[MACE-MPA-0 (machine-learned potential)] NbSeS [P-3m1, no. 164], P-3m1 configuration, 12% heteroatomic pairs (remark: doubtful: it includes the strain energy of another functional's geometry): energy relative to the P-3m1 order with 25% unlike pairs = 4.722 meV/atom
[DFT (PBEsol)] RbTlAg2Te2 [Pnnm, no. 58], P2/m configuration, 75% heteroatomic pairs (remark: doubtful: a label or description may not fit the structure that was computed): energy relative to the P-3m1 order with 25% unlike pairs = 15.74 meV/atom